| Crystal | Symmetry | Case | Theory | Remark | ⁷³Ge isotropic HF parameter a [MHz] | b(⁷³Ge) (hyperfine tensor with A∥ = a + 2b) [MHz] |
|---|---|---|---|---|---|---|
| diamond-cubic Ge | Fd-3m | Hg on Ge's site, at the measured lattice, charge -1, spin 1/2, about Cs symmetry, nucleus: Ge with 4 Ge at 2.43 to 2.46 Å, 6.26 Å from the atom with the most spin | PBEsol on HSE06 geometries | probably depends on the cell's size; sensitive to the k-mesh; the isotropic part lacks core polarization | -2.57 | -0.91 |
| rutile GeO2 | P42/mnm | Ga on Ge's site next to a vacancy of O, charge 0, spin 1/2, about Cs symmetry, nucleus: Ge with 5 O at 1.79 to 1.85 Å, 3.63 Å from the atom with the most spin | r²SCAN on HSE06 geometries | this charge is never the stable one; the isotropic part lacks core polarization | -26.6 | -1.25 |
| zinc-blende SiGe | F-43m | Co on Si's site, an ordered alloy, charge -2, spin 3/2, about Td symmetry, nucleus: Ge with 4 Si at 2.39 to 2.41 Å, 6.05 Å from the atom with the most spin, mean of 12 alike | PBEsol on HSE06 geometries | the isotropic part lacks core polarization | -4.26 | -0.31 |